We ran r2SCAN on tetragonal Gd$_2$LuMg$_2$Si$_3$O$_{11}$N (I-4, tetragonal) and found that its formation energy from the elements is -3.19 eV atom⁻¹.